First-principles data

- 3C-SiC, point defect Pb_Si, neutral: r²SCAN onsite force constant Φii of the lead atom along any direction 23.6 eV/Å²